According to rev-vdW-DF2, the band of the Al-N stretch of NH2 bonded to Al and Hf (mixed with the motion of the slab's own bonds; one mode per cell) at the reacting site after the step N-H* + Hf(NMe2)4 → N-Hf(NMe2)3* + HNMe2 on NH<sub>2</sub>/H-terminated AlN(10-10) (one NH<sub>2</sub> on each surface Al, one H on each surface N) (simulation cell of 0.9 nm²) (remark: the product may have lower forms) has an average length of the bonds undergoing the stretching vibration of 1.884 angstrom. At the r²SCAN+rVV10 level, Pb grown pseudomorphically on monolayer MoS<sub>2</sub> (3 atomic layers) shows a vacuum level relative to the Fermi level of 4.07 eV, a minimum interatomic distance between the first monolayer and substrate S of 3.61 angstrom, a Bader charge q per atom, first atomic layer of 0.08 e and a magnitude of the Hirshfeld spin population N↑ − N↓ per atom in the top layer of 0.00 Bohr magnetons.